DFT results

## Ag6Cu (R-3m)
DFT (PBEsol) results
remark: without LO-TO splitting
top optical phonon: 210 cm⁻¹